Li2AgSb (Cmcm) by PBE (remark: without LO-TO splitting) -> top optical phonon 355 cm⁻¹
HfZrNbN3 (P3m1, #156) by SevenNet-0 (machine-learned potential) (remark: without LO-TO splitting) -> top optical phonon 523 cm⁻¹